DFT results

DFT (PBEsol) gives ScLiK2I5Br (space group Cm) a formation energy of -1.56 eV/atom.
r2SCAN meta-GGA predicts that Nb5C2N3 (space group P-6m2) has a formation energy of -0.94 eV/atom.
EAM (force field) predicts that Ni4Au (space group R-3m) (at 8 GPa) has a frequency of the lowest Γ-point optical mode (negative values denote imaginary frequencies) of 53.61 1/cm.
r2SCAN meta-GGA predicts that Ag2Ni3Ba (space group P6/mmm) has an average volume per atom of 17.8 Å³/atom.
r2SCAN meta-GGA predicts that GaIn3As3Sb (space group R3m) (remark: without LO-TO splitting) has a maximum zone-center phonon frequency (no LO-TO splitting) of 248 1/cm.
r2SCAN meta-GGA predicts that SiGe4C (space group P3m1) has an average volume per atom of 18.7 Å³/atom.
PBEsol+DMFT gives PdTeSe4 (space group P2/m) a theoretical band gap Eg of 0.00 eV.
SevenNet-0 (machine-learned potential) predicts that Mg4ZnS5 (space group I-4m2) has a G_VRH of 23.65 GPa, an E_VRH of 62.25 GPa, a second-order elastic constant C11 of 94.74 GPa, a second-order elastic constant C12 of 27.40 GPa, a second-order elastic constant C13 of 46.93 GPa and a second-order elastic constant C33 of 75.93 GPa.